low-density a-InGaZnO4 model with ρ = 5.53 g·cm⁻³, Ga atom (neighbours O at 1.81, 1.85, 1.85 and 1.93 Å; nearest metal Zn at 2.88 Å; 6.28 Å from the defect) at an O vacancy holding one H (charge 0; as H on metal; the missing O was bonded to 1 In, 1 Ga and 1 Zn; nearest metals Zn at 1.8 Å, In at 2.4 Å, Ga at 2.8 Å, In at 3.2 Å and Zn at 3.4 Å) by HSE06 on r2SCAN geometries (remark: a learned potential made the glass; it may ionize in a larger cell; this form is never the stable one in HSE06) → s-like net spin within the atom's PAW radius 0.003 electrons, p-projected spin density integrated over the atomic PAW sphere 0.001 electrons, d-projected spin population within the atomic PAW sphere 0.001 electrons